Computed values

| formula | symmetry | system | functional | remark | result |
|---|---|---|---|---|---|
| Ca2Sb2O7 | Fd-3m | electrons | r2SCAN + SOC | The undoped crystal's own electrons and holes change the coefficient by 10 μV/K or more up to 10¹⁸ per cm³ at 600 K and up to 10¹⁹ at 900 K, and the second set's often at heavier doping and lower temperature too. Those values hang on the gap, and on giving electrons and holes the same relaxation time. r2SCAN usually makes a gap too narrow. HSE06 gives these bands a gap of 1.44 eV | Seebeck coefficient at 900 K (doping 1e+18 per cm³) -272 μV/K; Seebeck coefficient at 900 K (doping 1e+19 per cm³) -256 μV/K; Seebeck coefficient at 900 K (doping 1e+20 per cm³) -119 μV/K |
| monoclinic AgAl(SO4)2 | C2/m | electrons | r2SCAN + SOC | - | Seebeck coefficient at 900 K (doping 1e+18 per cm³) -576 μV/K; Seebeck coefficient at 900 K (doping 1e+19 per cm³) -378 μV/K; Seebeck coefficient at 900 K (doping 1e+20 per cm³) -190 μV/K; Seebeck coefficient at 900 K (doping 1e+21 per cm³) -55 μV/K |
| tetragonal Sr8P5F | I-4 | electrons | HSE06 + SOC | - | Seebeck coefficient at 900 K (doping 1e+18 per cm³) -530 μV/K; Seebeck coefficient at 900 K (doping 1e+19 per cm³) -334 μV/K; Seebeck coefficient at 900 K (doping 1e+20 per cm³) -160 μV/K; Seebeck coefficient at 900 K (doping 1e+21 per cm³) -42 μV/K |
| GeF2 | Pnma | electrons | HSE06 + SOC | - | Seebeck coefficient at 900 K (doping 1e+18 per cm³) -694 μV/K; Seebeck coefficient at 900 K (doping 1e+19 per cm³) -495 μV/K; Seebeck coefficient at 900 K (doping 1e+20 per cm³) -300 μV/K; Seebeck coefficient at 900 K (doping 1e+21 per cm³) -124 μV/K |
| triclinic H5As3O10 (triarsenic acid) | P-1 | holes | r2SCAN + SOC | The holes are so heavy that they may hop rather than move in bands, which the calculation assumes | Seebeck coefficient at 900 K (doping 1e+18 per cm³) 866 μV/K; Seebeck coefficient at 900 K (doping 1e+19 per cm³) 668 μV/K; Seebeck coefficient at 900 K (doping 1e+20 per cm³) 469 μV/K; Seebeck coefficient at 900 K (doping 1e+21 per cm³) 272 μV/K |
| rhombohedral SrAl2O(BO3)2 | R-3c | electrons | r2SCAN + SOC | - | Seebeck coefficient at 900 K (doping 1e+18 per cm³) -553 μV/K; Seebeck coefficient at 900 K (doping 1e+19 per cm³) -356 μV/K; Seebeck coefficient at 900 K (doping 1e+20 per cm³) -170 μV/K |
| rhombohedral LiBiF6 (lithium hexafluorobismuthate) | R-3 | electrons | HSE06 + SOC | - | Seebeck coefficient at 900 K (doping 1e+18 per cm³) -672 μV/K; Seebeck coefficient at 900 K (doping 1e+19 per cm³) -474 μV/K; Seebeck coefficient at 900 K (doping 1e+20 per cm³) -280 μV/K; Seebeck coefficient at 900 K (doping 1e+21 per cm³) -111 μV/K |
| cubic TiRuRhAl | F-43m | holes | HSE06 + SOC | - | Seebeck coefficient at 900 K (doping 1e+18 per cm³) 62 μV/K; Seebeck coefficient at 900 K (doping 1e+19 per cm³) 173 μV/K; Seebeck coefficient at 900 K (doping 1e+20 per cm³) 206 μV/K; Seebeck coefficient at 900 K (doping 1e+21 per cm³) 77 μV/K |
| monoclinic Ca2V2O7 (calcium pyrovanadate) | C2/m | electrons | HSE06 + SOC | - | Seebeck coefficient at 900 K (doping 1e+18 per cm³) -814 μV/K; Seebeck coefficient at 900 K (doping 1e+19 per cm³) -616 μV/K; Seebeck coefficient at 900 K (doping 1e+20 per cm³) -418 μV/K; Seebeck coefficient at 900 K (doping 1e+21 per cm³) -222 μV/K |
| orthorhombic Rb2As3 | Fmmm | holes | r2SCAN + SOC | The undoped crystal's own electrons and holes change the coefficient by 10 μV/K or more up to 10¹⁸ per cm³ at 600 K and up to 10¹⁹ at 900 K, and the second set's often at heavier doping and lower temperature too. Those values hang on the gap, and on giving electrons and holes the same relaxation time. r2SCAN usually makes a gap too narrow. HSE06 gives these bands a gap of 0.93 eV | Seebeck coefficient at 900 K (doping 1e+18 per cm³) 178 μV/K; Seebeck coefficient at 900 K (doping 1e+19 per cm³) 352 μV/K; Seebeck coefficient at 900 K (doping 1e+20 per cm³) 220 μV/K; Seebeck coefficient at 900 K (doping 1e+21 per cm³) 75 μV/K |
| rhombohedral CaC6 | R-3m | holes | HSE06 + SOC | - | Seebeck coefficient at 900 K (doping 1e+18 per cm³) -5 μV/K; Seebeck coefficient at 900 K (doping 1e+19 per cm³) -5 μV/K; Seebeck coefficient at 900 K (doping 1e+20 per cm³) -5 μV/K; Seebeck coefficient at 900 K (doping 1e+21 per cm³) -5 μV/K |
| K3CaHP2O8 | C2/m | electrons | HSE06 + SOC | - | Seebeck coefficient at 900 K (doping 1e+18 per cm³) -550 μV/K; Seebeck coefficient at 900 K (doping 1e+19 per cm³) -353 μV/K; Seebeck coefficient at 900 K (doping 1e+20 per cm³) -168 μV/K |